- In2Al2AsSb3 in Imm2, at 1 GPa: DFT-PBE density of states within about 0.2 eV of the Fermi level 0.489 states/eV per atom
- CaF2-type NiSi₂: PW91 density of states within about 0.2 eV of the Fermi level 0.305 states/eV per atom, mean Fermi velocity 6.907 10⁵ m/s